Simulation summary

* CaPd2Si2 (space group I4/mmm, no. 139): DFT (r2SCAN) reflectivity at 450 nm 44 %, reflectivity at 550 nm 57 %, reflectivity at 633 nm 67 %, reflectivity at 650 nm 66 %